Relaxed structures from a DFT study of these cases:
- N on O's site with added H near the interface of amorphous Al2O3 on amorphous In3GaZn2O8
- N on O's site near the interface of amorphous Al2O3 on amorphous In3GaZn2O8

They can include metastable forms and reference structures, such as a clean host or a free molecule. Learned potentials proposed many of the starting structures, and made any amorphous part.

A periodic cell (Al52Ga10HIn30NO157Zn20, charge +2), relaxed in r2SCAN:
271
Lattice="11 0 0 0 11 0 0 0 26.1985" pbc="T T T"
O 0.326 10.074 0.217
O 7.534 9.476 0.261
In 8.243 3.514 0.393
In 2.556 3.756 0.643
O 5.546 7.164 0.636
Zn 6.905 0.231 0.806
Zn 3.585 0.344 0.771
O 9.23 5.174 1.022
Ga 5.733 5.274 1.047
In 3.471 7.458 1.101
In 9.392 9.117 1.083
O 5.978 3.2 1.162
O 1.321 7.742 1.169
O 3.856 5.223 1.427
In 0.085 6.048 1.409
Zn 0.055 2.434 1.619
O 9.188 2.246 1.724
O 3.274 9.68 1.737
O 3.302 2.041 1.923
Zn 1.34 9.714 1.953
O 1.05 3.978 2.278
O 9.439 7.499 2.422
O 5.846 0.107 2.451
O 0.869 0.801 2.562
O 8.859 10.525 2.586
Zn 8.461 5.73 2.714
In 5.334 2.126 2.795
O 6.526 5.63 2.768
O 3.95 7.275 3.172
Zn 4.133 5.197 3.414
Ga 10.341 0.107 3.494
Ga 2.345 1.538 3.467
Zn 8.88 2.733 3.54
O 0.573 6.524 3.626
O 0.248 9.448 3.638
In 4.301 9.467 3.552
O 7.17 1.968 3.939
O 9.449 4.507 4.018
Ga 10.201 7.749 4.125
In 7.279 10.695 4.139
O 4.707 3.528 4.229
O 6.154 8.933 4.245
O 3.539 0.364 4.287
In 0.657 4.45 4.307
Zn 2.319 7.137 4.277
O 10.056 1.499 4.62
In 6.428 6.894 4.554
O 2.662 5.303 4.826
O 1.781 2.575 4.894
O 8.553 7.128 5.031
O 2.959 8.725 5.232
Zn 1.2 9.511 5.36
In 6.336 2.871 5.624
O 8.832 10.147 5.597
O 6.87 4.982 5.677
O 10.864 8.111 5.918
Zn 4.332 0.475 6.035
O 6.364 0.496 5.992
In 3.182 3.856 6.125
In 8.975 5 6.055
O 0.121 4.829 6.312
O 5.201 6.935 6.282
In 9.167 1.024 6.465
Zn 1.177 1.61 6.515
O 4.533 2.349 6.612
O 8.156 2.944 6.752
In 8.882 8.393 6.852
O 1.146 10.682 6.856
Zn 0.413 6.559 7.041
In 3.899 8.243 7.109
Zn 5.901 5.475 7.297
O 10.609 2.054 7.492
O 4.317 10.287 7.622
O 2.137 2.852 7.742
O 9.385 6.418 7.666
O 1.808 7.742 7.86
O 4.206 4.708 8.046
O 7.192 8.742 8.034
In 6.46 10.751 7.986
Ga 0.93 9.44 8.169
O 8.385 0.565 8.389
In 4.039 2.561 8.666
In 7.812 2.763 8.846
O 10.19 9.155 8.794
O 5.967 1.712 8.927
O 6.858 4.815 8.909
In 0.408 3.033 9.105
Zn 8.669 5.589 9.257
O 4.37 7.993 9.253
O 9.472 3.829 9.734
Zn 2.338 7.467 9.795
O 1.845 9.631 9.783
In 3.98 10.089 9.836
O 3.263 1.091 9.986
In 4.882 5.235 9.984
In 6.597 8.188 9.962
In 9.288 0.052 10.169
O 6.079 10.238 10.193
O 10.975 1.238 10.253
Ga 10.177 8.047 10.328
O 1.842 3.718 10.442
O 8.531 7.189 10.423
O 0.563 6.904 10.579
Zn 1.528 0.276 10.704
O 4.624 3.283 10.717
Zn 5.992 1.571 10.908
O 7.991 1.648 10.876
O 3.218 6.24 11.092
O 6.02 6.503 11.161
Ga 3.014 2.577 11.44
O 9.885 9.515 11.511
In 1.376 5.327 11.808
In 9.169 2.991 11.902
O 3.719 9.531 11.983
Zn 7.874 6.403 12.155
N 1.98 1.216 12.265
In 4.49 7.487 12.304
O 10.847 3.995 12.417
H 3.889 4.41 12.382
O 7.891 4.54 12.573
O 5.24 1.25 12.653
O 6.248 8.602 12.653
O 3.106 4.052 12.829
Zn 5.481 10.358 12.793
O 9.929 1.428 13.305
Ga 9.906 8.972 13.298
O 8.678 7.584 13.491
Ga 0.734 1.433 13.613
In 2.438 9.466 13.636
O 0.613 8.368 13.688
O 0.97 5.644 13.973
O 3.393 7.535 14.002
Ga 5.847 2.053 14.188
O 5.617 3.904 14.173
Al 10.952 4.234 14.152
Al 7.469 4.235 14.265
O 7.648 2.435 14.445
Zn 3.8 4.38 14.602
In 7.112 8.539 14.581
O 1.291 10.959 14.579
O 0.963 2.901 14.706
O 6.321 10.499 14.654
O 9.399 9.937 14.813
O 9.413 4.536 14.947
Al 0.746 7.082 14.908
In 9.068 1.085 15.226
O 7.236 5.712 15.332
O 3.054 9.409 15.695
O 10.194 7.254 15.808
O 5.2 1.596 15.917
Al 8.941 5.98 15.913
Al 3.62 7.66 15.864
O 5.605 7.712 15.935
O 4.021 5.804 15.958
O 1.888 6.912 16.205
Al 6.097 0.083 16.289
O 3.001 3.556 16.291
Al 9.764 8.957 16.298
Al 1.821 10.538 16.291
Al 5.75 5.89 16.409
Al 1.185 2.654 16.492
O 10.357 2.098 16.643
O 8.07 8.475 16.608
Al 2.313 5.233 16.731
O 7.779 0.414 16.794
O 2.036 1.171 16.876
O 0.273 9.73 16.933
Al 4.53 2.878 16.991
O 0.622 4.34 16.995
O 5.724 4.195 17.207
Al 9.752 3.593 17.412
O 5.468 9.864 17.39
O 8.861 5.169 17.485
Al 6.529 8.306 17.491
O 8.019 2.894 17.834
O 3.819 7.778 17.864
O 6.601 6.437 17.963
Al 7.25 4.473 18.111
O 2.568 10.277 18.199
Al 7.879 1.24 18.36
Al 4.067 9.427 18.362
O 4.174 2.052 18.472
O 2.504 5.331 18.472
Al 2.504 1.153 18.728
Al 0.806 9.643 18.68
O 1.395 2.607 18.801
Al 2.686 6.994 18.97
Al 1.084 4.394 19.136
O 6.431 0.63 19.176
O 10.171 3.521 19.193
O 1.298 8.025 19.172
O 6.801 8.584 19.246
O 10.123 9.123 19.278
O 9.305 0.904 19.362
O 0.004 5.778 19.463
O 0.776 0.241 19.556
Al 10.856 1.877 19.555
Al 7.181 6.85 19.696
O 7.478 4.776 19.864
Al 10.631 7.47 19.916
Al 5.04 1.579 19.988
Al 9.396 5.067 19.988
O 8.893 6.843 20.047
O 4.498 9.396 20.148
Al 6.345 10.03 20.305
Al 9.441 10.378 20.274
O 3.313 0.913 20.414
O 3.401 6.813 20.563
O 1.807 4.337 20.917
O 5.9 6.429 20.871
O 5.883 2.875 20.969
O 7.936 10.252 21.085
O 0.408 1.931 21.285
Al 6.1 4.676 21.326
Al 4.794 7.801 21.311
O 5.532 0.405 21.402
Al 0.925 0.217 21.476
Al 3.76 10.515 21.497
O 0.121 7.45 21.634
O 2.045 9.847 21.552
O 9.803 4.655 21.657
Al 2.915 5.526 21.656
O 10.383 10.425 21.742
O 6.133 8.824 21.974
Al 1.344 3.115 22.109
O 4.33 4.604 22.216
Al 6.469 1.718 22.304
Al 1.673 8.189 22.405
Al 0.075 5.771 22.553
O 3.591 8.296 22.597
O 8.135 2.293 22.694
Al 7.524 9.594 22.671
O 7.149 4.869 22.831
O 1.849 6.333 22.81
O 2.737 2.43 23.013
Al 8.771 4.077 22.981
O 0.618 4.072 23.349
O 3.946 10.929 23.311
O 0.983 0.439 23.44
Al 10.413 10.013 23.44
Al 4.112 3.423 23.524
O 8.944 8.91 23.483
O 7.005 0.098 23.591
O 5.556 2.406 23.696
O 9.803 5.905 23.804
Al 2.617 0.878 23.893
O 0.707 8.822 23.871
O 4.963 6.441 24.095
Al 6.513 5.768 24.241
Al 4.103 7.913 24.223
Al 8.479 1.47 24.261
Al 9.207 7.392 24.439
Al 5.377 10.806 24.361
O 9.796 0.323 24.581
O 9.303 3.368 24.607
O 5.344 9.102 24.831
O 7.512 7.118 24.857
Al 0.028 3.871 24.974
O 3.979 3.399 25.308
Al 0.492 0.619 25.369
O 2.774 8.047 25.354
O 2.311 0.636 25.57
Al 5.656 2.596 25.6
O 6.56 4.604 25.579
Al 0.983 8.417 25.631
O 7.426 1.783 25.67
O 5.156 0.769 25.843
O 10.229 7.77 25.823
Al 6.509 8.215 25.838
O 0.42 2.346 25.865
O 0.992 4.965 25.979

A periodic cell (Al52Ga10HIn30NO157Zn20), relaxed in r2SCAN:
271
Lattice="11 0 0 0 11 0 0 0 26.1985" pbc="T T T"
O 7.54 9.481 0.247
O 0.341 10.078 0.21
In 8.241 3.526 0.403
In 2.553 3.741 0.647
O 5.54 7.167 0.628
Zn 6.946 0.247 0.817
Zn 3.613 0.335 0.783
O 9.225 5.19 1.011
Ga 5.728 5.275 1.051
In 3.464 7.454 1.103
In 9.395 9.113 1.085
O 5.978 3.199 1.155
O 1.315 7.74 1.16
O 3.852 5.217 1.419
In 0.088 6.037 1.425
Zn 0.042 2.417 1.631
O 9.174 2.237 1.71
O 3.275 9.671 1.74
O 3.296 2.034 1.918
Zn 1.34 9.722 1.961
O 1.04 3.969 2.271
O 5.848 0.111 2.426
O 9.44 7.495 2.412
O 0.862 0.788 2.563
O 8.848 10.523 2.571
Zn 8.456 5.728 2.721
In 5.334 2.121 2.793
O 6.522 5.632 2.758
O 3.926 7.256 3.167
Zn 4.121 5.183 3.423
Ga 10.323 0.089 3.506
Ga 2.34 1.536 3.472
Zn 8.859 2.72 3.536
O 0.564 6.506 3.611
O 0.24 9.437 3.631
In 4.276 9.445 3.576
O 7.155 1.957 3.947
O 9.433 4.497 4.008
Ga 10.187 7.73 4.125
In 7.256 10.69 4.149
O 4.705 3.518 4.208
O 6.148 8.912 4.205
O 3.538 0.358 4.278
In 0.642 4.428 4.308
Zn 2.304 7.115 4.294
O 10.036 1.495 4.604
In 6.415 6.878 4.578
O 2.652 5.282 4.824
O 1.768 2.57 4.886
O 8.537 7.117 5.013
O 2.941 8.711 5.222
Zn 1.175 9.486 5.374
In 6.299 2.861 5.635
O 8.831 10.145 5.571
O 6.849 4.979 5.683
O 10.843 8.088 5.899
O 6.32 0.473 5.983
Zn 4.289 0.482 6.054
In 8.958 4.97 6.061
In 3.128 3.879 6.19
O 0.107 4.834 6.29
O 5.142 6.906 6.265
In 9.156 1.021 6.468
Zn 1.172 1.583 6.517
O 4.495 2.36 6.614
O 8.12 2.93 6.743
In 8.874 8.389 6.855
O 1.178 10.648 6.866
Zn 0.386 6.548 7.064
In 3.873 8.232 7.124
Zn 5.866 5.466 7.315
O 10.601 1.994 7.488
O 4.281 10.278 7.62
O 2.107 2.845 7.743
O 9.358 6.397 7.655
O 1.789 7.726 7.849
O 7.145 8.706 7.979
In 6.414 10.733 7.996
O 4.172 4.699 8.08
Ga 0.927 9.434 8.199
O 8.34 0.529 8.37
In 3.984 2.54 8.7
In 7.788 2.743 8.842
O 10.168 9.108 8.757
O 5.933 1.71 8.92
O 6.829 4.802 8.921
In 0.383 2.916 9.128
O 4.346 7.982 9.237
Zn 8.658 5.56 9.259
O 9.454 3.808 9.71
Zn 2.308 7.471 9.817
O 1.809 9.573 9.823
In 6.541 8.135 9.913
In 3.937 10.09 9.871
O 3.202 1.055 9.964
In 4.858 5.178 10.032
In 9.216 0.03 10.168
O 6.078 10.183 10.167
O 10.847 1.233 10.338
Ga 10.153 8.007 10.308
O 8.491 7.167 10.399
O 1.827 3.557 10.488
O 0.527 6.839 10.537
Zn 1.38 0.207 10.833
O 4.578 3.226 10.773
Zn 5.968 1.658 10.92
O 7.95 1.657 10.864
O 3.201 6.221 11.089
O 5.978 6.489 11.178
Ga 2.945 2.335 11.497
O 9.844 9.477 11.482
In 1.415 5.244 11.755
In 9.208 2.952 11.863
O 3.784 9.486 11.952
Zn 7.847 6.389 12.149
H 3.901 4.157 12.327
In 4.446 7.482 12.35
O 10.82 4.048 12.395
N 2.149 0.905 12.474
O 7.912 4.516 12.57
O 5.341 1.212 12.672
O 6.255 8.544 12.699
O 3.098 3.951 12.836
Zn 5.532 10.322 12.757
O 9.962 1.454 13.295
Ga 9.937 8.944 13.275
O 8.715 7.545 13.478
Ga 0.79 1.405 13.613
O 0.678 8.457 13.618
In 2.433 9.8 13.581
O 1.024 5.661 13.939
O 3.312 7.656 14.01
Al 10.969 4.273 14.118
Ga 5.898 2.039 14.195
O 5.651 3.892 14.182
Al 7.509 4.229 14.268
O 7.688 2.438 14.504
Zn 3.822 4.386 14.556
In 7.172 8.552 14.575
O 0.971 2.934 14.672
O 6.355 10.496 14.663
Al 0.866 7.151 14.81
O 9.348 9.891 14.792
O 1.026 10.974 14.76
O 9.451 4.559 14.958
In 9.137 1.063 15.205
O 7.261 5.722 15.325
O 10.274 7.272 15.735
O 3.041 9.512 15.689
Al 3.612 7.736 15.823
O 5.233 1.601 15.933
O 4.035 5.839 15.899
Al 8.981 6.031 15.884
O 5.623 7.741 15.93
O 1.907 6.946 16.2
Al 6.137 0.091 16.286
O 3.025 3.577 16.272
Al 9.802 8.939 16.272
Al 1.759 10.57 16.327
Al 1.197 2.671 16.433
Al 5.758 5.916 16.374
O 10.379 2.12 16.639
O 8.124 8.405 16.624
Al 2.349 5.265 16.702
O 7.824 0.408 16.799
O 2.042 1.21 16.917
Al 4.55 2.896 16.975
O 0.662 4.337 17.026
O 0.248 9.723 17.008
O 5.73 4.224 17.192
Al 9.767 3.618 17.385
O 5.497 9.883 17.398
O 8.884 5.204 17.467
Al 6.551 8.312 17.481
O 8.029 2.922 17.814
O 3.82 7.816 17.848
O 6.602 6.448 17.959
Al 7.265 4.509 18.08
O 2.563 10.309 18.239
Al 7.904 1.267 18.343
Al 4.072 9.462 18.342
O 4.197 2.091 18.475
O 2.533 5.357 18.453
Al 2.525 1.197 18.738
Al 0.808 9.658 18.73
O 1.42 2.627 18.889
Al 2.701 7.018 18.956
Al 1.1 4.418 19.098
O 6.454 0.657 19.169
O 10.172 3.538 19.177
O 1.315 8.04 19.204
O 6.818 8.596 19.241
O 10.138 9.133 19.346
O 9.31 0.939 19.378
O 0.017 5.795 19.451
O 0.757 0.255 19.604
Al 10.868 1.909 19.577
Al 7.196 6.859 19.686
O 7.485 4.79 19.847
Al 10.641 7.477 19.938
Al 5.064 1.602 19.981
Al 9.415 5.077 19.97
O 8.902 6.847 20.052
O 4.512 9.419 20.139
Al 6.361 10.051 20.285
Al 9.46 10.417 20.292
O 3.338 0.939 20.416
O 3.421 6.831 20.553
O 1.812 4.38 20.925
O 5.917 6.447 20.869
O 5.904 2.89 20.973
O 7.944 10.271 21.082
O 0.397 1.957 21.321
Al 6.121 4.691 21.312
Al 4.807 7.823 21.297
O 5.55 0.421 21.395
Al 0.92 0.243 21.507
Al 3.77 10.536 21.49
O 9.822 4.666 21.644
O 2.05 9.875 21.566
Al 2.929 5.555 21.658
O 0.125 7.461 21.651
O 10.373 10.464 21.781
O 6.142 8.837 21.972
Al 1.356 3.148 22.104
O 4.346 4.621 22.208
Al 6.487 1.729 22.306
Al 1.675 8.2 22.404
Al 0.097 5.79 22.545
O 3.603 8.315 22.588
O 8.15 2.316 22.697
Al 7.529 9.612 22.662
O 7.162 4.887 22.827
O 1.875 6.354 22.828
O 2.747 2.451 23.009
Al 8.797 4.117 22.984
O 3.961 10.95 23.306
O 0.629 4.092 23.356
O 1.002 0.462 23.461
Al 4.124 3.442 23.517
O 8.938 8.917 23.487
Al 10.405 10.015 23.462
O 7.01 0.111 23.584
O 5.567 2.425 23.691
O 9.79 5.905 23.784
Al 2.64 0.903 23.9
O 0.714 8.84 23.875
O 4.962 6.447 24.092
Al 6.511 5.773 24.239
Al 4.102 7.919 24.216
Al 8.512 1.51 24.265
Al 9.202 7.393 24.432
Al 5.389 10.812 24.358
O 9.806 0.338 24.593
O 9.32 3.375 24.608
O 5.346 9.107 24.826
O 7.51 7.122 24.856
Al 0.044 3.872 24.98
O 3.981 3.403 25.301
Al 0.518 0.623 25.37
O 2.778 8.056 25.352
O 2.338 0.644 25.577
Al 5.661 2.6 25.595
O 6.558 4.609 25.575
Al 0.986 8.421 25.633
O 7.435 1.797 25.66
O 5.167 0.777 25.834
O 10.227 7.783 25.807
Al 6.507 8.221 25.838
O 0.443 2.35 25.87
O 0.998 4.973 25.981

A periodic cell (Al52Ga10HIn30NO157Zn20, charge +5, net moment 1 μB), relaxed in r2SCAN:
271
Lattice="11 0 0 0 11 0 0 0 26.1985" pbc="T T T"
O 7.529 9.484 0.273
O 0.214 10.032 0.325
In 8.21 3.447 0.483
Zn 3.46 0.388 0.695
In 2.592 3.818 0.659
O 5.584 7.227 0.673
Zn 6.809 0.198 0.793
Ga 5.785 5.347 1.043
O 9.264 5.07 1.129
In 3.492 7.499 1.079
In 9.35 9.068 1.134
O 5.997 3.156 1.166
O 1.323 7.711 1.155
O 3.91 5.271 1.425
In 0.092 6.027 1.369
Zn 0.044 2.562 1.689
O 3.258 9.726 1.727
O 3.308 2.054 1.907
O 9.203 2.219 1.854
Zn 1.336 9.626 1.975
O 1.098 4.077 2.296
O 5.879 0.109 2.517
O 9.501 7.447 2.457
O 0.865 0.868 2.592
O 8.91 10.449 2.749
In 5.368 2.132 2.838
O 6.565 5.66 2.819
Zn 8.513 5.685 2.787
O 4.012 7.347 3.165
Zn 4.231 5.27 3.391
Ga 10.405 0.139 3.55
Ga 2.367 1.557 3.46
In 4.408 9.564 3.485
Zn 8.998 2.682 3.698
O 0.646 6.558 3.738
O 0.297 9.454 3.659
O 7.231 1.964 3.991
O 4.762 3.583 4.226
O 9.596 4.483 4.171
Ga 10.255 7.767 4.158
O 3.602 0.443 4.313
Zn 2.419 7.211 4.299
O 6.199 9.008 4.343
In 7.384 10.731 4.267
In 0.767 4.509 4.36
In 6.489 6.967 4.571
O 10.146 1.432 4.83
O 1.826 2.621 4.909
O 2.725 5.378 4.872
O 8.598 7.136 5.08
O 3.104 8.802 5.27
Zn 1.323 9.508 5.309
In 6.562 2.777 5.755
O 6.933 4.886 5.762
In 3.401 3.832 5.948
O 10.939 8.141 5.942
O 8.833 10.194 5.87
Zn 4.43 0.498 6.043
O 6.431 0.529 6.109
In 9.011 5.034 6.118
O 5.405 7.043 6.394
Zn 1.38 1.621 6.584
O 4.679 2.385 6.648
O 0.238 4.762 6.658
O 1.019 10.73 6.741
In 9.562 0.906 6.81
O 8.483 2.878 6.879
Zn 0.488 6.648 7.024
In 8.91 8.413 6.962
In 4.083 8.377 7.146
Zn 5.954 5.473 7.322
O 2.299 3.037 7.654
O 9.416 6.436 7.663
O 4.356 10.423 7.718
O 1.987 7.795 7.827
Ga 0.995 9.433 8.068
In 6.563 10.87 8.118
O 0.042 1.748 8.192
O 4.31 4.818 8.177
O 7.247 8.864 8.261
In 0.525 3.771 8.585
O 10.306 8.994 8.645
O 8.54 0.622 8.725
In 4.157 2.692 8.66
In 7.969 2.833 8.927
O 6.994 4.795 8.948
O 6.068 1.864 8.971
Zn 8.642 5.763 9.272
O 4.387 8.22 9.504
O 1.756 10.073 9.613
Zn 1.118 0.926 9.657
O 9.696 4.073 9.721
Zn 2.525 7.364 9.653
In 3.837 10.332 9.893
O 3 1.455 10.076
In 5.135 5.257 10.056
In 6.756 8.455 10.227
Ga 10.282 8.158 10.295
O 5.975 10.538 10.316
O 8.662 7.258 10.482
O 1.44 3.898 10.625
O 0.752 7.098 10.585
In 9.156 0.274 10.719
O 4.644 3.383 10.78
Zn 6.059 1.704 10.944
O 8.061 2.068 11.033
O 3.326 6.183 11.029
O 10.962 1.352 11.229
O 6.209 6.533 11.227
Ga 2.933 2.959 11.298
O 9.869 9.504 11.491
In 9.616 3.32 11.712
In 1.451 5.631 11.898
In 4.547 7.663 11.989
O 3.672 9.659 12.009
Zn 8.059 6.479 12.206
O 6.322 8.754 12.457
O 5.343 1.341 12.703
O 8.462 4.688 12.798
Zn 5.5 10.441 12.81
N 3.262 1.482 12.907
O 2.806 4.188 12.967
Ga 0.115 1.043 13.087
O 9.438 0.293 13.25
O 10.876 2.879 13.432
In 2.252 9.267 13.4
Ga 9.763 9.283 13.43
O 8.661 7.74 13.537
H 2.353 3.711 13.679
O 0.308 5.612 13.685
O 0.432 8.347 13.673
O 3.605 7.191 13.762
Zn 4.274 5.222 13.921
O 3.093 1.743 14.023
O 5.801 4.052 13.959
O 1.177 10.992 14.149
Ga 5.913 2.216 14.226
Al 7.645 4.273 14.355
O 7.721 2.441 14.511
Al 10.744 4.197 14.601
In 7.056 8.465 14.588
O 6.262 10.384 14.662
Al 0.456 7.001 14.83
O 9.246 9.741 15.226
In 8.93 0.864 15.293
O 9.227 4.433 15.449
O 7.179 5.729 15.39
O 2.928 9.309 15.379
Al 3.563 7.581 15.722
O 4.024 5.695 15.838
O 1.886 6.747 15.777
O 5.216 1.584 15.858
O 5.528 7.654 15.89
Al 1.686 10.479 15.927
O 0.775 4.223 16.022
O 10.184 7.127 16.035
Al 5.979 0.011 16.27
O 2.957 3.375 16.309
Al 8.677 6.209 16.309
O 10.336 2.128 16.442
Al 2.377 5.096 16.428
Al 5.678 5.803 16.43
O 1.958 1.002 16.685
Al 1.26 2.583 16.665
O 8.044 8.009 16.745
Al 9.738 8.806 16.682
O 7.635 0.3 16.843
O 0.371 9.627 16.776
Al 4.462 2.787 16.964
Al 9.397 3.505 17.209
O 5.618 4.118 17.206
O 5.389 9.751 17.341
Al 6.418 8.189 17.504
O 8.681 5.139 17.743
O 3.65 7.703 17.712
O 7.826 2.808 17.805
O 6.387 6.348 18.021
Al 7.049 4.384 18.227
O 2.236 5.27 18.201
O 2.607 10.217 18.162
Al 7.718 1.158 18.378
O 4.102 1.916 18.433
Al 4.025 9.3 18.354
O 1.341 2.602 18.521
Al 0.877 9.605 18.503
Al 2.468 1.012 18.648
Al 2.553 6.882 18.848
O 10.144 3.469 18.936
O 9.993 9.076 18.873
O 1.194 7.967 19.048
O 6.298 0.546 19.178
O 9.23 0.835 19.232
Al 1.037 4.34 19.202
O 6.702 8.519 19.23
O 0.742 0.224 19.322
Al 10.758 1.82 19.377
O 10.944 5.715 19.391
Al 7.083 6.8 19.735
Al 9.295 5.031 19.82
Al 10.562 7.418 19.809
O 7.356 4.71 19.933
O 8.819 6.825 19.938
Al 4.928 1.512 20.015
O 4.43 9.303 20.121
Al 9.361 10.268 20.096
Al 6.257 9.96 20.317
O 3.159 0.861 20.412
O 3.319 6.697 20.427
O 1.803 4.227 20.849
O 5.816 6.374 20.906
O 0.389 1.911 21.048
O 5.792 2.802 20.981
O 7.894 10.199 20.999
Al 0.941 0.163 21.252
Al 4.718 7.744 21.268
O 5.414 0.337 21.388
Al 6.019 4.613 21.383
O 1.995 9.711 21.377
O 9.724 4.625 21.515
O 0.03 7.443 21.521
O 10.392 10.315 21.492
Al 3.675 10.435 21.474
Al 2.858 5.47 21.618
O 6.09 8.786 21.924
Al 1.256 3.017 22.066
O 4.261 4.569 22.235
Al 6.431 1.642 22.329
Al 1.586 8.131 22.32
Al 10.964 5.755 22.428
O 3.523 8.183 22.551
Al 7.493 9.579 22.624
O 8.099 2.289 22.684
O 1.734 6.266 22.709
Al 8.751 4.117 22.945
O 7.089 4.838 22.855
O 2.65 2.414 23.036
O 0.938 0.398 23.093
O 0.469 3.989 23.266
Al 10.47 10.091 23.273
O 3.826 10.858 23.286
O 8.963 8.975 23.414
O 6.904 0.07 23.508
Al 4.05 3.374 23.541
O 5.498 2.356 23.704
O 9.691 5.908 23.673
Al 2.458 0.803 23.802
O 0.682 8.829 23.818
O 4.931 6.41 24.168
Al 4.064 7.884 24.197
Al 8.543 1.577 24.269
Al 6.506 5.775 24.262
Al 5.292 10.79 24.307
Al 9.2 7.435 24.355
O 9.853 0.369 24.515
O 9.259 3.369 24.613
O 7.498 7.175 24.789
O 5.3 9.092 24.798
Al 0.01 3.811 24.948
O 3.971 3.376 25.331
O 2.74 8.047 25.336
O 2.13 0.521 25.476
Al 0.341 0.591 25.587
Al 5.627 2.538 25.608
O 6.616 4.665 25.648
Al 0.943 8.39 25.59
O 7.418 1.744 25.662
O 5.093 0.73 25.829
O 10.21 7.726 25.789
Al 6.5 8.244 25.796
O 0.329 2.328 25.938
O 0.987 4.92 25.928
